{"formula": "gaseous bis(trimethylsilyl)selenium (Se(SiMe3)2)", "case": "Se atom (bonded to 2 Si), single molecule in vacuum", "xc": "HSE06 ΔSCF on r2SCAN+rVV10 geometries", "remark": "its lab check passed, but lacked some of these elements", "ΔBE(Se 3d5/2) vs. gas-phase H₂Se (reference Se bonded to 2 H) [eV]": -2.57}